First-principles data

[r²SCAN-D4/SMD//B3LYP-D4] Si–N bond cleavage in the silicon oxynitride cluster model Si(OSiH3)(NH2)2-NHSiH3 by H2PO4⁻ in aqueous solution, 3 further explicit waters, etchant at 1 mol/L, associative path (remark: this method missed its lab check): Gibbs energy of the reactant complex relative to the separated reactants (25 °C) = 7.4 kJ/mol, Gibbs energy of the first transition state relative to the separated reactants (Si-O forms, 25 °C) = 24.6 kJ/mol, Gibbs energy of the first intermediate relative to the separated reactants (adduct, 25 °C) = -27.7 kJ/mol, Gibbs energy of the second transition state relative to the separated reactants (H transfer, 25 °C) = -8.1 kJ/mol, Gibbs energy of the second intermediate relative to the separated reactants (adduct, 25 °C) = -13.7 kJ/mol, Gibbs energy of the third transition state relative to the separated reactants (Si-N breaks, 25 °C) = 3.4 kJ/mol
[r²SCAN-D4/SMD//B3LYP-D4] the aqueous oxidation of the Ga-P bond of Ga(OH)2(H2O)-PH2 (a cluster model of GaP) by H2O2, 6 further explicit waters, etchant at 1 mol/L, multistep oxidation (remark: this method missed its lab check; includes the metal's uptake of water; the metal may hold too few waters): Gibbs energy of the reactant complex relative to the separated reactants (25 °C) = -16.9 kJ/mol, Gibbs energy of the first transition state relative to the separated reactants (Ga-O forms, 25 °C) = 30.3 kJ/mol, Gibbs energy of the first intermediate relative to the separated reactants (with the bond whole and a new group other than water on the metal, 25 °C) = -20.0 kJ/mol, Gibbs energy of the second transition state relative to the separated reactants (H transfer, 25 °C) = 37.9 kJ/mol, Gibbs energy of the second intermediate relative to the separated reactants (with the bond whole and a new group other than water on the metal, 25 °C) = -4.6 kJ/mol, Gibbs energy of the third transition state relative to the separated reactants (P-O forms, Ga-P breaks, O-O breaks and H transfer, 25 °C) = 25.6 kJ/mol